Simulation summary

RPBE ΔSCF on r²SCAN+rVV10 geometries gives a C atom (bonded to H and 2 C, and to Ru of the surface; one of 4 alike) of intact adsorbed (benzene)(1,3-cyclohexadiene)ruthenium on uncovered (0001) face of ruthenium (adsorbed at an areal density of 0.99/nm²) (remark: its lab check passed, but had no case like this; partly dissociated, with a bond stretched by over 18%) a C 1s BE (vs. E<sub>F</sub>, one-point calibration to experiment) of 283.95 eV.